Calculations on the (110) surface of zinc-blende SiC (H-terminated 7.8 Å slab) with MS2 yield an ionisation energy of 5.35 eV.
Calculations on the (010) surface of In2BrI (No. 38) (7.0 Å slab) with LDA yield an ionisation energy of 5.21 eV.
Calculations on the (110) surface of CsCl-type CsBr (Pm-3m) (6.0 Å film) with GGA-PBE yield an ionisation energy of 5.25 eV. When CsBr (Pm-3m) is measured, the ionisation energy is 7.29 eV (photoelectric threshold).
Calculations on the (001) surface of moganite (SiO2) (C2/c) (10.3 Å film) with HSE06@PBE yield an ionisation energy of 8.03 eV. Measurements on SiO2 (amorphous) find an ionisation energy of 9.4 eV.
Calculations on a freestanding sheet of ScSb3Se2Te4 (No. 6) (2 layers thick) with r²SCAN+rVV10 (remark: doubtful) yield an ionisation energy of 5.42 eV.
Calculations on a freestanding sheet of Sn3GeSe4 with HSE06@PBE (remark: doubtful) yield an ionisation energy of 4.53 eV.
Calculations on the (10-10) surface of GeS2 (No. 154) (11.5 Å slab) with r²SCAN yield an ionisation energy of 6.43 eV.
Calculations on a (001)-oriented slab of RbBr (about 10 Å thick, with cesium in place of the outermost rubidium) with vdW-DF-C09 yield an ionisation energy of 5.14 eV.
Calculations on Mg substituting for In in a sheet of InGaSSe (1 in 9) with HSE06@PBE (remark: doubtful) yield an ionisation energy of 6.52 eV.
Calculations on a freestanding sheet of WSeTe (No. 6) (number of layers: 1) with HSE06@PBE yield an ionisation energy of 4.96 eV.
With vdW-DF2, we obtain for a freestanding sheet of PdS2 an ionisation energy of 5.69 eV.
With HSE, we obtain for the (001) surface of NaCl-type CsI (11.4 Å slab) an ionisation energy of 6.15 eV. When CsI (Pm-3m) is measured, the ionisation energy is 6.4 eV (photoemission threshold).